Simulation summary

* Ga4AsPSb2 (I-4, tetragonal): SCAN (remark: doubtful: it includes the strain energy of another functional's geometry) energy of mixing from Ga2AsSb and Ga2PSb in the I-42d structure 1.139 meV/atom